Computed values

| Crystal | Symmetry | Method | Mass density [g/cm³] | Decomposition energy ΔE_d (compound minus competing phases) [meV atom⁻¹] | DOS at E_F [per eV per atom] |
|---|---|---|---|---|---|
| cubic YCu4In | F-43m | r²SCAN | 8.20 | -28 | 0.04 |